r2SCAN+rVV10 run on perovskite-type KTaO3, (001) epitaxial film at a biaxial misfit strain of -3%, P4mm phase, pseudocubic axes chosen so that a ≤ b (remark: not checked against measurements; functionals give different space groups; the soft mode is very sensitive to the pseudopotentials) finished: point-charge polarization with formal ionic charges = 27.9 μC/cm2
PBEsol run on perovskite (BaZrO3)_8 containing 4 substitutional Ca at Ba positions, single SQS realization in space group Pm, no external stress, a ≤ b ≤ c in the pseudocubic frame (remark: not checked against measurements; the perovskite cell's tilts and polarity may come from its cation order; the cell is polar, so this may be a frozen ferroelectric's response; includes local shifts around the defects) finished: point-charge polarization with formal ionic charges = 8.0 μC/cm2
LDA run on anatase-type TiO2 with Ti-site co-doping by 1 Al and 1 V per 16 formula units, lowest-energy configuration found, zero stress, space group P1, axes of the ideal anatase cell with a ≤ b (remark: not checked against measurements; the cell is polar, so this may be a frozen ferroelectric's response; includes local shifts around the defects) finished: point-charge polarization with formal ionic charges = 3.5 μC/cm2
r2SCAN+rVV10 run on rutile-type TiO2 with 1 Mg and 2 Ta substituted on the Ti sublattice per 8-formula-unit cell, lowest-energy atomic arrangement found, Imm2 after optimization at zero stress, referred to ideal rutile axes a ≤ b (remark: not checked against measurements; functionals disagree on how polar it is; the cell is polar, so this may be a frozen ferroelectric's response; undoped rutile TiO2 comes out much too soft; includes local shifts around the defects) finished: point-charge polarization with formal ionic charges = 5.9 μC/cm2
LDA run on rutile TiO2 with 1 Al for Ti and 1 Ta for Ti in 8 formula units, lowest arrangement found, (110) film at -2% biaxial strain, space group Cm, the ideal rutile cell's axes a ≤ b (remark: not checked against measurements; for one orientation of the dopants; the cell is polar, so this may be a frozen ferroelectric's response; undoped rutile TiO2 comes out much too soft; includes local shifts around the defects) finished: point-charge polarization with formal ionic charges = 4.9 μC/cm2
PBEsol run on perovskite SrTiO3/CaTiO3 (001) superlattice, 1 and 1 cation planes in turn, stress-free, space group Pmc21, pseudocubic axes a ≤ b (remark: not checked against measurements; the cell is polar, so this may be a frozen ferroelectric's response; omits the quantum motion that keeps real SrTiO3 non-polar) finished: point-charge polarization with formal ionic charges = 17.1 μC/cm2
PBEsol run on perovskite SrTiO3 with 1 Zn for Sr in 8 formula units, stress-free, space group Amm2, pseudocubic axes a ≤ b ≤ c (remark: not checked against measurements; the cell is polar, so this may be a frozen ferroelectric's response; omits the quantum motion that keeps real SrTiO3 non-polar; includes local shifts around the defects) finished: point-charge polarization with formal ionic charges = 30.2 μC/cm2
PBEsol run on coherent rutile TiO2/ZrO2 multilayer with periodic (100) stacking, 2 and 1 cation planes in turn, stress-free, space group Pnn2, the ideal rutile cell's axes (remark: not checked against measurements; the rutile cell can't hold a distortion that may lower it; the cell is polar, so this may be a frozen ferroelectric's response; undoped rutile TiO2 comes out much too soft) finished: point-charge polarization with formal ionic charges = 24.7 μC/cm2
LDA run on TiO2 (rutile phase, 8-f.u. supercell, 1 Ti replaced with Ge), P1 phase, epitaxially strained in the (101) plane to match MoO2, axes of the ideal rutile parent cell (remark: not checked against measurements; the cell is polar, so this may be a frozen ferroelectric's response; undoped rutile TiO2 comes out much too soft; includes local shifts around the defects) finished: point-charge polarization with formal ionic charges = 3.6 μC/cm2
r2SCAN+rVV10 run on perovskite CaTiO3 supercell of 8 formula units with 1 Ti replaced by Y and another 1 by Ta, stress-free P1 cell, most stable ordering found, pseudocubic frame with a ≤ b ≤ c (remark: not checked against measurements; the cell is polar, so this may be a frozen ferroelectric's response; includes local shifts around the defects) finished: point-charge polarization with formal ionic charges = 5.7 μC/cm2
LDA run on perovskite BaTiO3, (001) film at -1% biaxial strain, space group P4mm, pseudocubic axes a ≤ b (remark: not checked against measurements; functionals give different space groups; the cell is polar, so this may be a frozen ferroelectric's response) finished: point-charge polarization with formal ionic charges = 17.7 μC/cm2
PBEsol run on rutile TiO2, (100) film strained 50% of the way to the lattice of RuO2, space group Pnn2, the ideal rutile cell's axes (remark: not checked against measurements; functionals disagree on how polar it is; the cell is polar, so this may be a frozen ferroelectric's response; undoped rutile TiO2 comes out much too soft) finished: point-charge polarization with formal ionic charges = 23.3 μC/cm2